{"formula": "BaAcNpN4", "sg": "I4mm, no. 107", "xc": "DFT (r2SCAN)", "theoretical direct band gap [eV]": 0.59, "theoretical band gap with SOC [eV]": 0.05}